Simulation summary

At the LAK on r²SCAN geometries level, the metal atom (of those within 4 Å) whose 1s level changes most at an O vacancy (charge +2) in amorphous In-Ga-O with In:Ga = 3:1 (remark: such values missed their lab check, which had only other elements; a learned potential made the glass; some sites aren't minima in HSE06; some sites include a lasting rearrangement of the glass) shows an average absolute ¹¹⁵In quadrupole coupling constant C_Q over 27 sites occupied by In of 251 MHz, a smallest absolute ¹¹⁵In quadrupole coupling constant C_Q among 27 sites where the atom is In of 91 MHz, an unsigned quadrupolar coupling C_Q of the ¹¹⁵In nucleus, greatest value among 27 sites where the species is In of 448 MHz, a ¹¹⁵In NQCC (C_Q) magnitude scatter (1σ, N = 27 In sites) of 86 MHz, a mean absolute ¹¹⁵In NQCC (C_Q) for the 6 sites with 4 O in the first coordination shell of 300 MHz and a mean absolute ¹¹⁵In NQCC (C_Q) for the 16 sites with 5 O in the first coordination shell of 253 MHz.

According to HSE06 on r²SCAN geometries, the metal atom (of those within 4 Å) whose 1s level changes most at interstitial H (charge +1) in amorphous mixed oxide of indium, gallium and zinc in the atomic proportions 2:1:2 (remark: such values missed their lab check, which had only other elements; a learned potential made the glass; some sites include a lasting rearrangement of the glass) has an average absolute ¹¹⁵In quadrupole coupling constant C_Q over 12 sites occupied by In of 240 MHz, a smallest absolute ¹¹⁵In quadrupole coupling constant C_Q among 12 sites where the atom is In of 142 MHz, an unsigned quadrupolar coupling C_Q of the ¹¹⁵In nucleus, greatest value among 12 sites where the species is In of 402 MHz, a ¹¹⁵In NQCC (C_Q) magnitude scatter (1σ, N = 12 In sites) of 83 MHz, a mean absolute ¹¹⁵In NQCC (C_Q) for the 6 sites with 5 O in the first coordination shell of 280 MHz and a mean absolute ¹¹⁵In NQCC (C_Q) for the 5 sites with 6 O in the first coordination shell of 193 MHz.

At the HSE06 on r²SCAN geometries level, a metal with a share of the trapped electrons at an O vacancy (charge 0) in amorphous In-Zn-O with In:Zn = 1:1 (remark: such values missed their lab check, which had only other elements; a learned potential made the glass; some sites may ionize in a larger cell; some sites aren't minima in HSE06; some sites include a lasting rearrangement of the glass) shows a mean absolute ¹¹⁵In NQCC (C_Q) for the 6 sites with 5 O in the first coordination shell of 189 MHz.

At the LAK on r²SCAN geometries level, a metal with a share of the trapped electrons at an O vacancy holding one H (charge -1; with two electrons trapped on metals) in amorphous In-Ga-Zn oxide (In:Ga:Zn = 3:1:2) (remark: such values missed their lab check, which had only other elements; a learned potential made the glass; most sites may ionize in a larger cell; some sites aren't minima in HSE06; some sites include a lasting rearrangement of the glass; most sites are probably less stable than at charge +1) shows an average absolute ¹¹⁵In quadrupole coupling constant C_Q over 28 sites occupied by In of 268 MHz, a smallest absolute ¹¹⁵In quadrupole coupling constant C_Q among 28 sites where the atom is In of 87 MHz, an unsigned quadrupolar coupling C_Q of the ¹¹⁵In nucleus, greatest value among 28 sites where the species is In of 431 MHz, a ¹¹⁵In NQCC (C_Q) magnitude scatter (1σ, N = 28 In sites) of 89 MHz, a mean absolute ¹¹⁵In NQCC (C_Q) for the 10 sites with 3 O in the first coordination shell of 302 MHz and a mean absolute ¹¹⁵In NQCC (C_Q) for the 6 sites with 4 O in the first coordination shell of 259 MHz.

At the LAK on r²SCAN geometries level, a metal with a share of the trapped electrons at an O vacancy holding one H (charge -1; with two electrons trapped on metals) in amorphous In-Ga-Zn oxide (In:Ga:Zn = 4:1:1) (remark: such values missed their lab check, which had only other elements; a learned potential made the glass; most sites may ionize in a larger cell; some sites aren't minima in HSE06; some sites include a lasting rearrangement of the glass; most sites are probably less stable than at charge +1) shows an average absolute ¹¹⁵In quadrupole coupling constant C_Q over 33 sites occupied by In of 247 MHz, a smallest absolute ¹¹⁵In quadrupole coupling constant C_Q among 33 sites where the atom is In of 116 MHz, an unsigned quadrupolar coupling C_Q of the ¹¹⁵In nucleus, greatest value among 33 sites where the species is In of 415 MHz, a ¹¹⁵In NQCC (C_Q) magnitude scatter (1σ, N = 33 In sites) of 68 MHz, a mean absolute ¹¹⁵In NQCC (C_Q) for the 5 sites with 3 O in the first coordination shell of 264 MHz and a mean absolute ¹¹⁵In NQCC (C_Q) for the 18 sites with 4 O in the first coordination shell of 258 MHz.